Computed values

wurtzite GaN (P63mc), Ru on Ga's site, charge 0, spin 1/2, about Cs symmetry, nucleus: Ga with 4 N at 1.94 to 1.95 Å, 3.17 Å from the atom with the most spin, mean of 2 alike / r2SCAN on HSE06 geometries (remark: the isotropic part lacks core polarization; in a test radical the isotropic part was over 25% off the all-electron value) / isotropic hyperfine parameter a(⁶⁹Ga): -21.0 MHz / anisotropic part (A∥ − a_iso)/2 of the ⁶⁹Ga hyperfine interaction: 1.53 MHz
β-Ga2O3 (C2/m), Os-for-Ga substitution, charge +2, spin 3/2, on the Ga site with 6 O at a mean 2.00 Å, about Cs symmetry, nucleus: Ga with 4 O at 1.82 to 1.92 Å, 3.39 Å from the atom with the most spin / PBEsol on HSE06 geometries (remark: the isotropic part lacks core polarization) / isotropic hyperfine parameter a(⁶⁹Ga): 14.0 MHz / anisotropic part (A∥ − a_iso)/2 of the ⁶⁹Ga hyperfine interaction: 1.40 MHz